polar orthorhombic (Pca21) ZrO2 with Nd on 6.25% of the cation sites and compensating vacancies on 1.56% of the O sites, clamped to the polar phase's (111) plane at 0% biaxial strain, in its own lowest orientation, one quasi-random Zr30Nd2O63 cell
functional: r2SCAN+rVV10
mean Bader charge on Nd atoms: 2.20 e
mean Bader charge on Zr atoms: 2.69 e
mean Bader charge on O atoms: -1.35 e